DFT results

MACE-MPA-0 (machine-learned potential) run on ScMnNi4In2 in R-3m, biaxial ε∥ = +1.5%, (0001) plane finished: E_strained − E_unstrained = 4.996 meV per atom, ⟨σ∥⟩ (tension positive) = 3.532 GPa
LDA run on h-MgO in P63/mmc, +1.5% uniaxial strain along [0001] finished: E_strained − E_unstrained = 1.761 meV per atom, σ (uniaxial, tension positive) = 3.429 GPa
HSE06@PBE run on wurtzite AlN in P63mc, +1% uniaxial strain along [1-100], other dimensions held finished: calculated min. direct gap = 5.414 eV [measured: unstrained AlN (wurtzite, P63mc): band gap 6.2 eV (300 K, direct)]
GLLB-SC run on Sr2ZrTiO6 in Fm-3m, biaxial ε∥ = +2%, (111) plane finished: hole conductivity effective mass (directional harmonic mean) = 1.568 m_e